First-principles data

Al1 In1 Mg3 N4 (Cc), neutral N monovacancy (next to 2 Al and 3 Mg), 36-atom cell, chemical potentials of the pure elements
functional: revTPSS
remark: doubtful: it includes the strain energy of another functional's geometry
E_f: 4.2 eV